Q: What does r2SCAN+rVV10 with HSE06 band edges give for β-YSF(0001) grown on tetragonal PtS(100)?
A: The valence offset (film less substrate) is -0.26 eV and the conduction offset (film less substrate) is 1.71 eV.